First-principles data

r2SCAN+rVV10 predicts that a Zr atom (bonded to 4 N, and to O of the surface) of intact adsorbed Zr(NMe2)4 on pristine MgO(100) (surface concentration Γ = 0.71 nm⁻²) has a min. Zr-N bond distance of 2.09 Å, a largest bonded Zr–N distance of 2.17 Å, an interatomic distance of the Zr-O bond (adsorbate to substrate) of 2.27 Å and a vertical position with respect to the top non-H surface atom prior to adsorption of 2.6 Å.